First-principles data

formula; symmetry; functional; result
Ni12In3Sn; P4/mmm; HSE06; net spin moment 0.36 μB/atom
Nb2Au4Cd3; P-3m1; HSE06; calculated energy gap 0.00 eV